silicon carbide (P3m1), neutral vacancy on the C sublattice (VC), 1a position, fractional coordinates 0, 0, 0.15, carbon-rich environment by r2SCAN → E<sub>form</sub> 4.9 eV
In7AlP8 (F-43m), neutral In vacancy, site 4a at 0 0 0, In-rich by r2SCAN+rVV10 (remark: ends as P on In's site beside a vacancy of P) → E<sub>form</sub> 3.7 eV